## MgAg7Zn4 (space group Cmmm), (100) surface
RPBE results
RPBE molecular adsorption energy of O2: -1.25 eV

## Pt3Zn2 (space group P-3m1), (10-11) surface
RPBE results
RPBE molecular adsorption energy of O2: -0.19 eV

## Pd3B (space group Pnma), (001) surface
RPBE results
RPBE molecular adsorption energy of O2: -0.90 eV

## YPdGe (space group Imm2), (031) surface
RPBE results
RPBE molecular adsorption energy of O2: -3.44 eV

## SrCuBi (space group P63/mmc), (0001) surface
RPBE results
RPBE molecular adsorption energy of O2: -3.62 eV

## rock salt niobium carbide, (100) surface
RPBE results
RPBE molecular adsorption energy of O2: -1.65 eV

## Ca3Pd4As4 (space group Pmmm), (112) surface
RPBE results
RPBE molecular adsorption energy of O2: -1.78 eV

## ZrPdSb (space group Pnma), (210) surface
RPBE results
RPBE molecular adsorption energy of O2: -2.90 eV

## PtGaGe (space group F-43m), (111) surface
RPBE results
RPBE molecular adsorption energy of O2: -0.57 eV

## Pd4Ag3 (space group Immm), (017) surface
RPBE results
RPBE molecular adsorption energy of O2: -0.45 eV

## RbMn4O8 (space group C2/m), (10-1) surface
RPBE results
RPBE molecular adsorption energy of O2: -0.53 eV

## MnPd2 (space group Cmmm), (131) surface
RPBE results
RPBE molecular adsorption energy of O2: -0.84 eV

## α-MgPd3 (space group I4/mmm), (114) surface
RPBE results
RPBE molecular adsorption energy of O2: -0.78 eV

## Mn3Pd7 (space group C2/m), (510) surface
RPBE results
RPBE molecular adsorption energy of O2: -1.24 eV